{"compound": "BeP", "space_group": "C2/m, No. 12", "method": "HSE06", "near-Fermi-level density of states (DOS, window half-width ≈ 0.2 eV) [states/eV per atom]": 0.113}
{"compound": "BaRhCu2", "space_group": "R3m, No. 160", "method": "PBEsol", "near-Fermi-level density of states (DOS, window half-width ≈ 0.2 eV) [states/eV per atom]": 0.495, "average Fermi velocity [10⁵ m/s]": 5.109, "Voigt–Reuss–Hill shear modulus [GPa]": 25.08, "Young's modulus (Voigt–Reuss–Hill average) [GPa]": 67.07, "elastic tensor component C11 [GPa]": 160.5, "elastic tensor component C12 [GPa]": 62.23}
{"compound": "Zr2CuZn6", "space_group": "P6/mmm, No. 191", "system": "at the lattice parameters of Zr2AgZn6", "method": "r²SCAN", "near-Fermi-level density of states (DOS, window half-width ≈ 0.2 eV) [states/eV per atom]": 0.585}
{"compound": "A15 V3Ir", "system": "[001] axis strained uniaxially by +3%", "method": "HSE06", "near-Fermi-level density of states (DOS, window half-width ≈ 0.2 eV) [states/eV per atom]": 0.341, "elastic strain energy [meV atom⁻¹]": 16.43, "uniaxial stress σ (positive in tension) [GPa]": 13.04}
{"compound": "Ca2ZnCd3Ga2Al2", "space_group": "C2, No. 5", "system": "sheared by +2.25% between the [001] and [010] axes", "method": "r2SCAN+D4", "near-Fermi-level density of states (DOS, window half-width ≈ 0.2 eV) [states/eV per atom]": 0.311, "elastic strain energy [meV atom⁻¹]": 1.060, "shear stress [GPa]": 0.743}
{"compound": "Y2ZrN3", "space_group": "I4/mmm, No. 139", "method": "WC", "near-Fermi-level density of states (DOS, window half-width ≈ 0.2 eV) [states/eV per atom]": 0.190}
{"compound": "Pd5Sn", "space_group": "C2/m, No. 12", "method": "AM05", "near-Fermi-level density of states (DOS, window half-width ≈ 0.2 eV) [states/eV per atom]": 0.733}
{"compound": "TaNbWMo", "space_group": "I4/mmm, No. 139", "system": "-1% (001) biaxial strain", "method": "HSE06", "near-Fermi-level density of states (DOS, window half-width ≈ 0.2 eV) [states/eV per atom]": 0.565, "elastic strain energy [meV atom⁻¹]": 4.082, "average of the two in-plane principal stresses (tension taken as positive) [GPa]": -4.395}
{"compound": "TaCuNi", "space_group": "P63/mmc", "method": "r²SCAN", "near-Fermi-level density of states (DOS, window half-width ≈ 0.2 eV) [states/eV per atom]": 0.674, "free-carrier plasma energy averaged over all directions [eV]": 5.042, "in-plane Drude plasma frequency [eV]": 4.055, "free-carrier plasma energy in the c direction [eV]": 6.586, "orientation-averaged ρλ product [10⁻¹⁶ Ω m²]": 9.000, "ρλ perpendicular to the c-axis [10⁻¹⁶ Ω m²]": 11.98}
{"compound": "BaSr", "space_group": "Pm-3m", "method": "HISS", "near-Fermi-level density of states (DOS, window half-width ≈ 0.2 eV) [states/eV per atom]": 1.417, "average Fermi velocity [10⁵ m/s]": 2.498}
{"compound": "Sn3SiGe4", "space_group": "Cm, No. 8", "system": "at 1 GPa", "method": "r²SCAN", "near-Fermi-level density of states (DOS, window half-width ≈ 0.2 eV) [states/eV per atom]": 0.066}
{"compound": "WV2", "space_group": "Fd-3m", "method": "LDA", "near-Fermi-level density of states (DOS, window half-width ≈ 0.2 eV) [states/eV per atom]": 0.561}
{"compound": "fcc aluminum", "method": "LDA", "near-Fermi-level density of states (DOS, window half-width ≈ 0.2 eV) [states/eV per atom]": 0.377, "average Fermi velocity [10⁵ m/s]": 14.97}
{"compound": "GaAs (gallium arsenide)", "space_group": "I4mm, No. 107", "method": "HISS", "near-Fermi-level density of states (DOS, window half-width ≈ 0.2 eV) [states/eV per atom]": 0.312, "average Fermi velocity [10⁵ m/s]": 9.906}
{"compound": "Ru2Co2Ni", "space_group": "P2/m, No. 10", "system": "-2% (001) biaxial strain", "method": "r²SCAN", "near-Fermi-level density of states (DOS, window half-width ≈ 0.2 eV) [states/eV per atom]": 1.035, "spin polarization near EF [%]": -26.24, "largest local magnetic moment (spin contribution) [Bohr magnetons]": 2.051, "elastic strain energy [meV atom⁻¹]": 17.27, "average of the two in-plane principal stresses (tension taken as positive) [GPa]": -11.71}
{"compound": "Hf2Mn3Fe", "space_group": "R-3m, No. 166", "method": "PBEsol", "near-Fermi-level density of states (DOS, window half-width ≈ 0.2 eV) [states/eV per atom]": 0.942, "spin polarization near EF [%]": 9.51, "Voigt–Reuss–Hill shear modulus [GPa]": 75.66, "Young's modulus (Voigt–Reuss–Hill average) [GPa]": 202.4, "elastic tensor component C11 [GPa]": 293.6, "elastic tensor component C12 [GPa]": 166.0}
{"compound": "1T-niobium ditelluride", "space_group": "P-3m1, No. 164", "system": "ε = +2.25% along [11-20], all other strain components zero", "method": "r2SCAN+D3(BJ)", "near-Fermi-level density of states (DOS, window half-width ≈ 0.2 eV) [states/eV per atom]": 0.649, "average Fermi velocity [10⁵ m/s]": 4.372, "elastic strain energy [meV atom⁻¹]": 4.414, "uniaxial stress σ (positive in tension) [GPa]": 2.322}
{"compound": "Ti4CN3", "space_group": "Pmmm, No. 47", "system": "at the lattice parameters of Zr4CN3", "method": "r²SCAN", "near-Fermi-level density of states (DOS, window half-width ≈ 0.2 eV) [states/eV per atom]": 0.546}
{"compound": "PtRh2Zn", "space_group": "Cmmm, No. 65", "method": "r2SCAN+SOC", "near-Fermi-level density of states (DOS, window half-width ≈ 0.2 eV) [states/eV per atom]": 0.850, "average Fermi velocity [10⁵ m/s]": 4.379}
{"compound": "IrZn6", "space_group": "Fm-3m, No. 225", "method": "TM", "near-Fermi-level density of states (DOS, window half-width ≈ 0.2 eV) [states/eV per atom]": 0.299}
{"compound": "Ba2IrNiO6", "space_group": "Fm-3m, No. 225", "system": "+1% (001) biaxial strain", "method": "LDA", "near-Fermi-level density of states (DOS, window half-width ≈ 0.2 eV) [states/eV per atom]": 0.609, "spin polarization near EF [%]": 25.49, "largest local magnetic moment (spin contribution) [Bohr magnetons]": 1.553}
{"compound": "MoAlSb", "space_group": "I4mm, No. 107", "method": "PBEsol", "near-Fermi-level density of states (DOS, window half-width ≈ 0.2 eV) [states/eV per atom]": 0.122, "Voigt–Reuss–Hill shear modulus [GPa]": 123.8, "Young's modulus (Voigt–Reuss–Hill average) [GPa]": 293.7, "elastic tensor component C11 [GPa]": 283.1, "elastic tensor component C12 [GPa]": 95.88, "elastic tensor component C13 [GPa]": 83.86}
{"compound": "V6RhGa", "space_group": "Pm-3, No. 200", "method": "rSCAN", "near-Fermi-level density of states (DOS, window half-width ≈ 0.2 eV) [states/eV per atom]": 0.976}
{"compound": "Ta4MoW5", "space_group": "P4/mmm, No. 123", "method": "MS1", "near-Fermi-level density of states (DOS, window half-width ≈ 0.2 eV) [states/eV per atom]": 0.495}